DFT results

When trigonal KLi$_{5}$Nb$_{6}$O$_{12}$ in P31m, trigonal is calculated with r²SCAN, the shear modulus is 99 GPa and the Young's modulus is 243 GPa.
We ran r²SCAN on Hf9V11Si10 in Pmm2 and found that its shear modulus is 71 GPa and its Young's modulus is 188 GPa.
When PtCu in P4/mmm is calculated with r²SCAN, the shear modulus is 65 GPa and the Young's modulus is 177 GPa.
When cubic Cu$_{3}$Hf$_{2}$Ta$_{2}$O$_{12}$ in Pn-3, cubic is calculated with r2SCAN+U, the shear modulus is 107 GPa and the Young's modulus is 278 GPa.
We ran r²SCAN on orthorhombic Co$_{5}$Pt$_{4}$ in Cmcm, orthorhombic and found that its shear modulus is 77 GPa and its Young's modulus is 208 GPa.
We ran r²SCAN on cubic SrCe$_{2}$O$_{4}$ in Fd-3m, cubic and found that its shear modulus is 33 GPa and its Young's modulus is 88 GPa.
When cubic Y$_{3}$InS$_{6}$ in Ia-3, cubic is calculated with r²SCAN, the shear modulus is 26 GPa and the Young's modulus is 69 GPa.
When hexagonal KZr$_{3}$O$_{2}$N$_{2}$ in P6$_{3}$mc, hexagonal is calculated with r²SCAN, the shear modulus is 96 GPa and the Young's modulus is 242 GPa.
When rhombohedral Rb$_{2}$MgZn$_{2}$Si$_{2}$H$_{12}$ in R-3m, rhombohedral is calculated with r²SCAN, the shear modulus is 6 GPa and the Young's modulus is 15 GPa.
We ran r2SCAN+U on Ni15O16 in I4/mmm and found that its shear modulus is 97 GPa and its Young's modulus is 251 GPa.
When hexagonal Zr$_{3}$Ti$_{3}$Pb$_{2}$B in P-62m, hexagonal is calculated with r²SCAN, the shear modulus is 73 GPa and the Young's modulus is 180 GPa.
When InRhO4 in P21/c is calculated with r²SCAN, the shear modulus is 79 GPa and the Young's modulus is 207 GPa.
When orthorhombic Zr$_{3}$Ir$_{3}$SiP$_{2}$ in Pnma, orthorhombic is calculated with r²SCAN, the shear modulus is 115 GPa and the Young's modulus is 295 GPa.
We ran r²SCAN on CsSc4FePtTe2 in P4/mmm and found that its shear modulus is 23 GPa and its Young's modulus is 56 GPa.
When monoclinic Ag$_{2}$HgGeSe$_{2}$S$_{2}$ in C2, monoclinic is calculated with r2SCAN+rVV10, the shear modulus is 13 GPa and the Young's modulus is 35 GPa.
When tetragonal Rb$_{3}$Ga$_{10}$Sb$_{7}$ in I4$_{1}$md, tetragonal is calculated with r2SCAN+rVV10, the shear modulus is 29 GPa and the Young's modulus is 73 GPa.